{"compound": "SiBr₂* on Mo(111)", "method": "rev-vdW-DF2", "shortest Br–Mo bond length between adsorbate and surface [Å]": 2.63, "shortest Si–Mo bond length between adsorbate and surface [Å]": 2.44, "intra-adsorbate Br–Si bond length [Å]": 2.51}